At the HSE06 level, CaSb2O4 (space group C2/m) shows a calculated least direct gap of 4.02 eV, a calculated band gap with spin-orbit coupling of 3.66 eV and a calculated least direct gap with spin-orbit coupling of 4.01 eV.